- Zn-Zr co-doped h-BN-like GaN (16.7% Zn, 16.7% Zr of cation sites), constrained to be planar, zero external stress, random alloy modelled by one Ga₃₂Zn₈Zr₈N₄₈ SQS: HSE06 on r2SCAN+rVV10 geometries (remark: not checked against measurements) highest filled level relative to the wurtzite phase's (aligned at the anions) 0.33 eV, lowest empty level relative to the wurtzite phase's (aligned at the anions) 0.04 eV
- Mg/O co-doped Al₀.₆₇Sc₀.₃₃N (4.17% Mg on metal sites, 4.17% O on anion sites) constrained to the flat-layered hexagonal geometry, zero external stress, random alloy modelled by one Al₃₀Sc₁₆Mg₂N₄₆O₂ SQS: HSE06 on r2SCAN+rVV10 geometries (remark: not checked against measurements) highest filled level relative to the wurtzite phase's (aligned at the anions) 1.13 eV, lowest empty level relative to the wurtzite phase's (aligned at the anions) -0.47 eV
- zinc blende GaN with Mg on 4.17% of the cation sites and Hf on 4.17% of the cation sites, stress-free, one quasi-random Ga44Mg2Hf2N48 cell: HSE06 on r2SCAN+rVV10 geometries (remark: not checked against measurements) highest filled level relative to the wurtzite phase's (aligned at the anions) 0.24 eV, lowest empty level relative to the wurtzite phase's (aligned at the anions) -0.20 eV
- rock salt AlN with Zr on 12.5% of the cation sites and compensating vacancies on 4.17% of the cation sites, stress-free, one quasi-random Al40Zr6N48 cell: HSE06 on r2SCAN+rVV10 geometries (remark: not checked against measurements) highest filled level relative to the wurtzite phase's (aligned at the anions) 0.10 eV, lowest empty level relative to the wurtzite phase's (aligned at the anions) -0.40 eV
- layered hexagonal (held flat) GaN with Ca on 12.5% of the cation sites and compensating vacancies on 4.17% of the N sites, stress-free, one quasi-random Ga42Ca6N46 cell: HSE06 on r2SCAN+rVV10 geometries (remark: not checked against measurements) highest filled level relative to the wurtzite phase's (aligned at the anions) 0.39 eV, lowest empty level relative to the wurtzite phase's (aligned at the anions) 0.22 eV
- sphalerite-type AlN with Mg and Hf occupying 8.33% and 8.33% of the cation sublattice, respectively, zero external stress, random alloy modelled by one Al₄₀Mg₄Hf₄N₄₈ SQS: HSE06 on r2SCAN+rVV10 geometries (remark: not checked against measurements) highest filled level relative to the wurtzite phase's (aligned at the anions) 0.17 eV, lowest empty level relative to the wurtzite phase's (aligned at the anions) -0.45 eV
- Ga₀.₇₅Sc₀.₂₅N in the NaCl (B1) structure containing 8.33% lanthanum on the metal sites, zero external stress, random alloy modelled by one Ga₃₂Sc₁₂La₄N₄₈ SQS: HSE06 on r2SCAN+rVV10 geometries (remark: not checked against measurements) highest filled level relative to the wurtzite phase's (aligned at the anions) 0.31 eV, lowest empty level relative to the wurtzite phase's (aligned at the anions) -0.04 eV
- rs-Zn₀.₆₇Mg₀.₃₃O with 2.08% Sn and 2.08% charge-compensating vacancies on the cation sites, zero external stress, random alloy modelled by one Zn₃₀Mg₁₆SnO₄₈ SQS: HSE06 on r2SCAN+rVV10 geometries (remark: not checked against measurements) highest filled level relative to the wurtzite phase's (aligned at the anions) 0.08 eV, lowest empty level relative to the wurtzite phase's (aligned at the anions) 0.66 eV
- Li-Ga co-doped h-BN-like ZnO (4.17% Li, 4.17% Ga of cation sites), constrained to be planar, zero external stress, random alloy modelled by one Zn₄₄Li₂Ga₂O₄₈ SQS: HSE06 on r2SCAN+rVV10 geometries (remark: not checked against measurements) highest filled level relative to the wurtzite phase's (aligned at the anions) -0.04 eV, lowest empty level relative to the wurtzite phase's (aligned at the anions) 0.04 eV
- layered hexagonal phase of Al₀.₈₃Sc₀.₁₇N with an yttrium cation fraction of 12.5%, constrained to stay flat, zero external stress, random alloy modelled by one Al₃₄Sc₈Y₆N₄₈ SQS: HSE06 on r2SCAN+rVV10 geometries (remark: not checked against measurements) highest filled level relative to the wurtzite phase's (aligned at the anions) 1.20 eV, lowest empty level relative to the wurtzite phase's (aligned at the anions) -0.39 eV
- Ca-Ti co-doped h-BN-like GaN (8.33% Ca, 8.33% Ti of cation sites), constrained to be planar, zero external stress, random alloy modelled by one Ga₄₀Ca₄Ti₄N₄₈ SQS: HSE06 on r2SCAN+rVV10 geometries (remark: not checked against measurements) highest filled level relative to the wurtzite phase's (aligned at the anions) 0.42 eV, lowest empty level relative to the wurtzite phase's (aligned at the anions) 0.06 eV
- magnesium and titanium co-doped GaN, rocksalt phase, at 12.5% and 12.5% of the cation sites, respectively, zero external stress, random alloy modelled by one Ga₃₆Mg₆Ti₆N₄₈ SQS: HSE06 on r2SCAN+rVV10 geometries (remark: not checked against measurements) highest filled level relative to the wurtzite phase's (aligned at the anions) -0.08 eV, lowest empty level relative to the wurtzite phase's (aligned at the anions) -0.05 eV
- magnesium and titanium co-doped AlN, rocksalt phase, at 12.5% and 12.5% of the cation sites, respectively, zero external stress, random alloy modelled by one Al₃₆Mg₆Ti₆N₄₈ SQS: HSE06 on r2SCAN+rVV10 geometries (remark: not checked against measurements) highest filled level relative to the wurtzite phase's (aligned at the anions) 0.14 eV, lowest empty level relative to the wurtzite phase's (aligned at the anions) -0.22 eV
- layered hexagonal phase of Al₀.₆₇Sc₀.₃₃N with a gallium cation fraction of 8.33%, constrained to stay flat, zero external stress, random alloy modelled by one Al₂₈Sc₁₆Ga₄N₄₈ SQS: HSE06 on r2SCAN+rVV10 geometries (remark: not checked against measurements) highest filled level relative to the wurtzite phase's (aligned at the anions) 1.28 eV, lowest empty level relative to the wurtzite phase's (aligned at the anions) -0.48 eV
- rock salt Al0.67Sc0.33N with B on 2.08% of the cation sites, stress-free, one quasi-random Al31Sc16BN48 cell: HSE06 on r2SCAN+rVV10 geometries (remark: not checked against measurements) highest filled level relative to the wurtzite phase's (aligned at the anions) 0.83 eV, lowest empty level relative to the wurtzite phase's (aligned at the anions) -0.63 eV
- layered hexagonal (held flat) GaN with compensating vacancies on 4.17% of the cation sites and compensating vacancies on 4.17% of the N sites, σ = 0, Ga₄₆N₄₆ supercell: HSE06 on r2SCAN+rVV10 geometries (remark: not checked against measurements) highest filled level relative to the wurtzite phase's (aligned at the anions) 0.02 eV, lowest empty level relative to the wurtzite phase's (aligned at the anions) -0.19 eV
- cubic zinc-blende ZnO with 8.33% of the cations substituted by Cd, zero external stress, random alloy modelled by one Zn₄₄Cd₄O₄₈ SQS: HSE06 on r2SCAN+rVV10 geometries (remark: not checked against measurements) highest filled level relative to the wurtzite phase's (aligned at the anions) 0.01 eV, lowest empty level relative to the wurtzite phase's (aligned at the anions) -0.12 eV
- rock salt AlN with La on 8.33% of the cation sites, stress-free, one quasi-random Al44La4N48 cell: HSE06 on r2SCAN+rVV10 geometries (remark: not checked against measurements) highest filled level relative to the wurtzite phase's (aligned at the anions) 0.40 eV, lowest empty level relative to the wurtzite phase's (aligned at the anions) -0.40 eV
- layered hexagonal phase of Ga₀.₇₅Sc₀.₂₅N with a boron cation fraction of 4.17%, constrained to stay flat, zero external stress, random alloy modelled by one Ga₃₄Sc₁₂B₂N₄₈ SQS: HSE06 on r2SCAN+rVV10 geometries (remark: not checked against measurements) highest filled level relative to the wurtzite phase's (aligned at the anions) 0.78 eV, lowest empty level relative to the wurtzite phase's (aligned at the anions) -0.12 eV
- layered hexagonal phase of AlN with a neodymium cation fraction of 25%, constrained to stay flat, zero external stress, random alloy modelled by one Al₃₆Nd₁₂N₄₈ SQS: HSE06 on r2SCAN+rVV10 geometries (remark: not checked against measurements; 4f levels left out) highest filled level relative to the wurtzite phase's (aligned at the anions) 0.73 eV, lowest empty level relative to the wurtzite phase's (aligned at the anions) -0.34 eV
- cubic zinc-blende AlN with 50% of the cations substituted by Er, zero external stress, random alloy modelled by one Al₂₄Er₂₄N₄₈ SQS: HSE06 on r2SCAN+rVV10 geometries (remark: not checked against measurements; 4f levels left out) highest filled level relative to the wurtzite phase's (aligned at the anions) -0.08 eV, lowest empty level relative to the wurtzite phase's (aligned at the anions) -0.20 eV
- planar-constrained layered hexagonal phase of AlN with scandium occupying entire c-axis columns at a cation fraction of 50%, σ = 0, Al₂₄Sc₂₄N₄₈ supercell: HSE06 on r2SCAN+rVV10 geometries (remark: not checked against measurements) highest filled level relative to the wurtzite phase's (aligned at the anions) 1.18 eV, lowest empty level relative to the wurtzite phase's (aligned at the anions) -0.54 eV
- layered hexagonal phase of AlN with a scandium cation fraction of 27.1%, constrained to stay flat, zero external stress, random alloy modelled by one Al₃₅Sc₁₃N₄₈ SQS: HSE06 on r2SCAN+rVV10 geometries (remark: not checked against measurements) highest filled level relative to the wurtzite phase's (aligned at the anions) 1.34 eV, lowest empty level relative to the wurtzite phase's (aligned at the anions) -0.40 eV
- ZnO in the NaCl (B1) structure containing 33.3% magnesium on the metal sites, zero external stress, random alloy modelled by one Zn₃₂Mg₁₆O₄₈ SQS: HSE06 on r2SCAN+rVV10 geometries (remark: not checked against measurements) highest filled level relative to the wurtzite phase's (aligned at the anions) 0.39 eV, lowest empty level relative to the wurtzite phase's (aligned at the anions) 0.60 eV
- cubic zinc-blende Ga₀.₇₅Sc₀.₂₅N with 12.5% of the cations substituted by La, zero external stress, random alloy modelled by one Ga₃₀Sc₁₂La₆N₄₈ SQS: HSE06 on r2SCAN+rVV10 geometries (remark: not checked against measurements) highest filled level relative to the wurtzite phase's (aligned at the anions) -0.04 eV, lowest empty level relative to the wurtzite phase's (aligned at the anions) -0.14 eV
- rock salt AlN with Zn on 16.7% of the cation sites and Ti on 16.7% of the cation sites, stress-free, one quasi-random Al32Zn8Ti8N48 cell: HSE06 on r2SCAN+rVV10 geometries (remark: not checked against measurements) highest filled level relative to the wurtzite phase's (aligned at the anions) 0.22 eV, lowest empty level relative to the wurtzite phase's (aligned at the anions) -0.31 eV
- Ca-Ti co-doped h-BN-like GaN (25% Ca, 25% Ti of cation sites), constrained to be planar, zero external stress, random alloy modelled by one Ga₂₄Ca₁₂Ti₁₂N₄₈ SQS: HSE06 on r2SCAN+rVV10 geometries (remark: not checked against measurements) highest filled level relative to the wurtzite phase's (aligned at the anions) 0.29 eV, lowest empty level relative to the wurtzite phase's (aligned at the anions) -0.46 eV
- zinc blende Zn0.67Mg0.33O with Ga on 12.5% of the cation sites and compensating vacancies on 6.25% of the cation sites, stress-free, one quasi-random Zn23Mg16Ga6O48 cell: HSE06 on r2SCAN+rVV10 geometries (remark: not checked against measurements) highest filled level relative to the wurtzite phase's (aligned at the anions) 0.12 eV, lowest empty level relative to the wurtzite phase's (aligned at the anions) -0.13 eV
- rock salt Al0.67Sc0.33N with Be on 12.5% of the cation sites and compensating vacancies on 4.17% of the N sites, stress-free, one quasi-random Al26Sc16Be6N46 cell: HSE06 on r2SCAN+rVV10 geometries (remark: not checked against measurements) highest filled level relative to the wurtzite phase's (aligned at the anions) 0.61 eV, lowest empty level relative to the wurtzite phase's (aligned at the anions) 0.86 eV
- layered hexagonal (held flat) Al0.83Sc0.17N with Ga on 33.3% of the cation sites, stress-free, one quasi-random Al24Ga16Sc8N48 cell: HSE06 on r2SCAN+rVV10 geometries (remark: not checked against measurements) highest filled level relative to the wurtzite phase's (aligned at the anions) 1.11 eV, lowest empty level relative to the wurtzite phase's (aligned at the anions) 0.10 eV
- layered hexagonal (held flat) AlN with Mg on 16.7% of the cation sites and Zr on 16.7% of the cation sites, stress-free, one quasi-random Al32Mg8Zr8N48 cell: HSE06 on r2SCAN+rVV10 geometries (remark: not checked against measurements) highest filled level relative to the wurtzite phase's (aligned at the anions) 0.60 eV, lowest empty level relative to the wurtzite phase's (aligned at the anions) -0.60 eV
- layered hexagonal phase of AlN with a lutetium cation fraction of 33.3%, constrained to stay flat, zero external stress, random alloy modelled by one Al₃₂Lu₁₆N₄₈ SQS: HSE06 on r2SCAN+rVV10 geometries (remark: not checked against measurements) highest filled level relative to the wurtzite phase's (aligned at the anions) 1.27 eV, lowest empty level relative to the wurtzite phase's (aligned at the anions) -0.33 eV